{"compound": "Pb3CdTe4", "space_group": "Pmmm", "system": "-2% biaxial strain in the (001) plane", "method": "HISS+SOC", "calculated electronic band gap [eV]": 0.00}
{"compound": "hexagonal close-packed Al", "measured": "Al (Fm-3m): resistivity = 2.7 μΩ cm", "method": "DFT (PBEsol)", "electron-phonon resistivity at 300 K [uOhm cm]": 2.7}